Formula  Space group  System  Method  Remark  Result
WMo2S6  -  sheet  rev-vdW-DF2  -  electron affinity (EA) 4.12 eV
ZnHfO3  R3c  -  PBE+U  doubtful  directionally averaged hole effective mass (harmonic mean) 1.880 m_e
Rb2CdHfSe4  P-6m2  -0.75% biaxial strain in the (0001) plane  GGA-PBE  doubtful  near-Fermi-level density of states (DOS, window half-width ≈ 0.2 eV) 0.538 states/eV per atom
cubic perovskite CaHfO3  Pm-3m  at 4 GPa  GW (G0W0@LDA)  -  calculated energy gap 5.40 eV
SnBi2ZnO6  R3, #146  -  GGA-PBE  -  cell volume per atom 14.3 Å³ per atom
SbB5P6  Amm2, #38  fixed AlB5P6 cell  GGA-PBE  -  near-Fermi-level density of states (DOS, window half-width ≈ 0.4 eV) 0.276 states/eV per atom
MgAgY  P-62m, #189  -  r²SCAN  -  calculated energy gap 0.00 eV
Ru2AlKO6  Imm2, #44  -0.5% (001) biaxial strain  r²SCAN  -  strain-induced change in total energy 0.564 meV per atom; direction-averaged in-plane stress σ_ip (positive for tension) -1.466 GPa
delafossite YCuO2  R-3m  +0.5% uniaxial strain along [0001]  SevenNet-0 (machine-learned potential)  -  cell volume per atom 15.8 Å³ per atom
YCd  Pm-3m  -  r²SCAN  -  near-Fermi-level density of states (DOS, window half-width ≈ 0.2 eV) 0.855 states/eV per atom; mean Fermi velocity ⟨v_F⟩ 4.251 10⁵ m/s
TiTaNbNi9  P4mm  -  MACE-MPA-0 (machine-learned potential)  -  cell volume per atom 12.3 Å³ per atom
CsPbBrCl2  P4/mmm  -  GGA-PBE  -  cell volume per atom 39.5 Å³ per atom